DFT results

crystal & case & method & remark & average angle between the molecular tails and the surface normal [degrees] \\
\hline
pristine (0001) surface of hexagonal La$_2$O$_3$ & ordered monolayer of the alcohol C10H5F17O (R-OH → RO* + H*, R = 1H,1H,2H,2H-perfluorodecyl, H* on a surface anion), 2.99 molecules/nm², 2 per cell & rev-vdW-DF2 & this kind of calculation missed its lab check; such tilts were far too large; includes a rearrangement of the surface & 41.5 \\
bare Pd(111) & ordered monolayer of the thiol C4H10S (R-SH → RS* + ½ H2, R = butyl), 4.36 molecules per nm², 2 per cell & rev-vdW-DF2 & this kind of calculation missed its lab check; r2SCAN+rVV10's magnetism here may be an artefact; such tilts were far too large & 44.5 \\